Simulation summary

monoclinic Ag2F8Nb (space group C2/m) was studied in r2SCAN+rVV10, where its Ag 4d partial density of states at the Fermi level per eV per Ag atom equals 0.41, its Nb 4d partial density of states at the Fermi level per eV per Nb atom equals 0.005 and its F 2p partial density of states at the Fermi level per eV per F atom equals 0.044.
tetragonal BaPSc (space group P4/nmm) was studied in r2SCAN+rVV10, where its ε′(633 nm) equals 4.8 and its absorptive part ε_2 of the complex permittivity for 633 nm light equals 4.3.
monoclinic Ce2PaS6Tl2 (space group C2/m) was studied in r2SCAN+rVV10, where its density-of-states mass of conduction electrons equals 4.8 m_e, its N_c at 300 K equals 2.6e+20 cm⁻³, its splitting between the lowest CB and the next like-spin CB equals 0.00 eV, its energy separation to the opposite-spin conduction band minimum equals 0.27 eV, its valence-band hole effective mass equals 12 m_e and its hole DOS mass m_dh equals 6.3 m_e.
Within r2SCAN meta-GGA, tetragonal Ag7InSr2 (space group P-4m2) is found to have an unscreened Drude ħω_p of 4.76 eV, a lowest volume plasmon energy E_p of 7.70 eV, a −Re(ε)/Im(ε) at a wavelength of 633 nm of 1.8, a solar-weighted absorptance of an optically thick sample of 23 %, a T_lum (film thickness 10 nm) of 41 % and a hyperbolic bandwidth of 0.00 eV.
hexagonal RhSbY (space group P-62m) was studied in r2SCAN meta-GGA, where its average Bader volume of Y equals 15.1 Å^3, its average Bader volume of Rh equals 22.9 Å^3 and its average Bader volume of Sb equals 25.1 Å^3.
Within r2SCAN+rVV10, tetragonal AsCs5P4S12 (space group P4_2/m) is found to have a bulk elastic modulus of 14 GPa.
Within r2SCAN meta-GGA, monoclinic HPtTh (space group P2_1/m) is found to have an unscreened plasma frequency of 4.56 eV, an RMS Fermi velocity of 5.86 ×10⁵ m/s, a ρ·λ of 14.7 ×10⁻¹⁶ Ω m², a minimum plasma energy ħω_p of 3.73 eV, a Drude plasma energy (maximum over directions) of 5.24 eV and a ρ_0λ along the best axis of 11.2 ×10⁻¹⁶ Ω m².
Within r2SCAN meta-GGA, BaPd2GaSn (space group P4/nmm) is found to have a (ρλ)_max (worst transport axis) of 28.5 ×10⁻¹⁶ Ω m².
Within r2SCAN+rVV10 shifted to the HSE06 gap, triclinic C11H10N4O3 (space group P-1) is found to have a lowest photon energy with direct absorption coefficient α_dir ≥ 1 μm⁻¹ of 4.35 eV, a calculated excess of the optical onset over the energy gap of 0.58 eV, a lowest photon energy with direct absorption coefficient α_dir ≥ 10 μm⁻¹ of 4.69 eV, a direct absorption coefficient at 589 nm of 0.00 per μm and a photovoltaic efficiency limit of a 0.5 μm film from direct optical transitions of 0.1 %.
Ti4MoC5 (space group R-3m) was studied in r2SCAN meta-GGA, where its bulk elastic modulus equals 282 GPa.
Within r2SCAN meta-GGA, cubic BeCoGaTi (space group F-43m) is found to have a formation enthalpy of -0.35 eV per atom.
Within r2SCAN meta-GGA, orthorhombic Ca3Pt (space group Pnma) is found to have a Ca 3d partial density of states at the Fermi level per eV per Ca atom of 0.43 and a Pt 5d partial density of states at the Fermi level per eV per Pt atom of 0.10.
Tl3LaNd2Te6 (space group C2/m) was studied in r2SCAN+rVV10, where its electron effective mass along a equals 0.44 m_e, its effective electron mass in the b direction equals 0.48 m_e and its effective mass of electrons along the ab-plane normal equals 2.6 m_e.
Within r2SCAN meta-GGA, BiGa2SbO8 (space group Cmmm) is found to have an a-axis hole mass m_h,a of 1.2 m_e, a hole effective mass along b of 1.7 m_e and a m*_h,∥c of 2.0 m_e.
La2AuAl (space group P4/mmm) was studied in r2SCAN meta-GGA, where its ε_2 at 0.5 eV excluding the intraband (Drude) term equals 29, its ε_2 at 0.75 eV excluding the intraband (Drude) term equals 33, its ε_2 at 1 eV excluding the intraband (Drude) term equals 32, its ε_2 at 1.25 eV excluding the intraband (Drude) term equals 37, its ε_2 at 1.5 eV excluding the intraband (Drude) term equals 35 and its ε_2 at 2 eV excluding the intraband (Drude) term equals 22.
monoclinic BaCo2O8P2 (space group P2_1/c) was studied in r2SCAN+U, where its 2p orbital population per O atom (occupied states) equals 5.1 and its VBM-referenced center of mass of the occupied O 2p partial DOS equals -3.47 eV.
tetragonal Au4Pd4Zr (space group I4/mmm) was studied in r2SCAN meta-GGA, where its rigidity modulus equals 54.1 GPa, its modulus of elasticity equals 147 GPa, its Poisson's ratio σ equals 0.35, its density equals 14.5 g/cm³, its B equals 166 GPa and its universal anisotropy factor A_U equals 0.56.
Within r2SCAN meta-GGA, AgZnSn (space group C2/m) is found to have a formation enthalpy of 0.10 eV per atom.
Within r2SCAN+rVV10, monoclinic K2Np2S6V (space group C2/m) is found to have an average Bader volume of K of 21.6 Å^3, an average Bader volume of Np of 19.1 Å^3, an average Bader volume of V of 11.3 Å^3 and an average Bader volume of S of 31.3 Å^3.
Within r2SCAN meta-GGA, kappa-phase AsHf9Mo4 is found to have a bulk elastic modulus of 145 GPa.
Mn4As3P (space group Pmm2) was studied in r2SCAN meta-GGA, where its (ρλ)_max (worst transport axis) equals 14.6 ×10⁻¹⁶ Ω m² and its degree of spin polarization of the current equals 47 %.
orthorhombic CH5FO4PSc (space group P2_12_12_1) was studied in r2SCAN+rVV10, where its 3p orbital population per P atom (occupied states) equals 1.4, its VBM-referenced center of mass of the occupied P 3p partial DOS equals -5.02 eV, its 2p orbital population per O atom (occupied states) equals 5.0, its VBM-referenced center of mass of the occupied O 2p partial DOS equals -2.50 eV, its 2p orbital population per F atom (occupied states) equals 5.6 and its VBM-referenced center of mass of the occupied F 2p partial DOS equals -3.55 eV.
monoclinic CrK2Se6U2 (space group C2/m) was studied in r2SCAN+rVV10, where its mean atomic volume equals 29.8 Å3/atom.
orthorhombic Cr2IrMnO8 (space group Cmmm) was studied in HSE06 hybrid DFT, where its largest unsigned sphere-projected magnetic moment among manganese sites equals 2.71 Bohr magnetons, its largest unsigned sphere-projected magnetic moment among chromium sites equals 2.07 Bohr magnetons, its largest unsigned sphere-projected magnetic moment among iridium sites equals 0.73 Bohr magnetons and its largest unsigned sphere-projected magnetic moment among oxygen sites equals 0.15 Bohr magnetons.
Within r2SCAN meta-GGA, hexagonal AlB8Nb2Ti (space group P6/mmm) is found to have a 3d orbital population per Ti atom (occupied states) of 2.9, a titanium 3d band centre (filled states only, Fermi level at zero) of -3.63 eV, a 4d orbital population per Nb atom (occupied states) of 4.1, a niobium 4d band centre (filled states only, Fermi level at zero) of -4.19 eV, a 3p orbital population per Al atom (occupied states) of 1.4 and an aluminum 3p band centre (filled states only, Fermi level at zero) of -8.78 eV.
Within r2SCAN+rVV10, YNpBr6 (space group C2) is found to have an electron effective mass parallel to the layers of 19 m_e, a density-of-states mass of conduction electrons of 11 m_e, a N_c at 300 K of 8.9e+20 cm⁻³, a splitting between the lowest CB and the next like-spin CB of 0.00 eV, an energy separation to the opposite-spin conduction band minimum of 0.55 eV and a valence-band hole effective mass of 20 m_e.
Within r2SCAN+SOC, cubic Mg4Mn6O15Rb (space group Im-3m) is found to have a spin magnetisation of 0.86 T.
Within r2SCAN meta-GGA, rhombohedral CaHfLa2O6 (space group R3) is found to have a bandgap (r2SCAN, SOC not included) of 5.09 eV.
tetragonal FeRhZr2 (space group P4/mmm) was studied in r2SCAN meta-GGA, where its absorption cross section per unit volume of a small sphere in water from 400 to 700 nm equals 14 μm²/μm³ and its absorption cross section per unit volume of a small sphere in water from 700 to 1350 nm equals 5.4 μm²/μm³.
Within r2SCAN shifted to the HSE06 gap, monoclinic PON (phosphorus oxynitride) (space group Cc) is found to have a long-wavelength refractive index of 1.72, a high-frequency relative permittivity of 2.96, an index of refraction at 589 nm of 1.74, a long-wavelength birefringence of 0.151, a birefringence (λ = 589 nm) of 0.163 and an Abbe number of 59.
Zn2GaAl (space group P4/mmm) was studied in r2SCAN meta-GGA, where its formation enthalpy equals 0.07 eV per atom.
Within r2SCAN shifted to the HSE06 gap, hexagonal MnMoN2 (space group P6_3/mmc) is found to have an ordinary index n_o at 589 nm (E ⊥ c) of 5.02 and a RI at 589 nm (along c) of 4.13.